An O atom (bonded to 1 Ga and 2 Zn; 3.95 Å from the defect) at an O vacancy holding one H (charge -1; as H on metal; the missing O was bonded to 1 In, 1 Ga and 2 Zn; nearest metals Zn at 1.9 Å, Zn at 2.1 Å, In at 2.7 Å, Ga at 2.7 Å and Zn at 3.1 Å) in glassy InGaZnO4 was studied in r2SCAN meta-GGA (remark: not checked against measurements; a learned potential made the glass; metals trap two of the electrons, and in HSE06 such forms are almost never as stable as charge +1; without the cell's charged background, about 0.2 eV higher per unit of positive charge; with the core hole its sign may differ), where its initial-state O 1s core-level binding energy shift relative to the O average in the defect-free film equals -0.60 eV and its O 1s binding energy shift without final-state effects, relative to the same atom in the absence of the defect equals -0.32 eV. Within r2SCAN meta-GGA, an In atom (bonded to 6 O; 3.32 Å from the defect) at an O vacancy (charge 0; the missing O was bonded to 2 In and 1 Zn; nearest metals Zn at 1.7 Å, In at 1.9 Å, In at 2.1 Å, In at 3.3 Å and Zn at 3.5 Å) in amorphous 2:1:3 indium-gallium-zinc oxide (remark: such values missed their lab check, which had only other elements; a learned potential made the glass; it may ionize in a larger cell) is found to have a quadrupole coupling constant C_Q of ¹¹⁵In of -159 MHz and a quadrupolar asymmetry parameter ηQ of 0.64.